Formula	Case	Theory	Remark	Result
a-InGaZnO4	O atom (bonded to 2 In and 1 Ga; to 2 In, 1 Ga and 1 Zn without the defect; 2.59 Å from the defect) at an O vacancy holding one H (charge -1; as H on metal; the missing O was bonded to 1 In, 2 Ga and 1 Zn; nearest metals Zn at 1.8 Å, Ga at 2.2 Å, Ga at 2.4 Å, In at 2.5 Å and Ga at 2.9 Å)	LAK on r2SCAN geometries	such values missed their lab check; a learned potential made the glass; it may ionize in a larger cell; metals trap two of the electrons, and in HSE06 such forms are almost never as stable as charge +1; includes a lasting rearrangement of the glass	¹⁷O C_Q 5.77 MHz
amorphous indium gallium zinc oxide with an atomic ratio of In:Ga:Zn = 4:2:3	O atom (bonded to 2 In and 2 Zn; 3.61 Å from the defect) at interstitial H (charge +1; as a hydroxyl; nearest metals Zn at 2.5 Å, Zn at 2.7 Å, Zn at 2.8 Å, In at 2.9 Å and Ga at 3.6 Å)	r²SCAN	such values missed their lab check; a learned potential made the glass	¹⁷O C_Q -2.81 MHz; EFG asymmetry parameter η 0.87
amorphous indium gallium zinc oxide with an atomic ratio of In:Ga:Zn = 1:2:1	O atom (bonded to 1 In, 2 Ga and 1 Zn at 1.88 to 2.23 Å), defect-free, melt-quenched sample 4	LAK on r2SCAN geometries	such values missed their lab check; a learned potential made the glass	¹⁷O C_Q 1.12 MHz
amorphous indium gallium zinc oxide with an atomic ratio of In:Ga:Zn = 10:1:1	O atom (bonded to 4 In; 3.25 Å from the defect) at interstitial H (charge +1; as a hydroxyl; nearest metals In at 2.6 Å, In at 2.6 Å, In at 3.0 Å, In at 3.1 Å and In at 3.2 Å)	r²SCAN	such values missed their lab check; a learned potential made the glass; includes a lasting rearrangement of the glass	¹⁷O C_Q 3.46 MHz; EFG asymmetry parameter η 0.60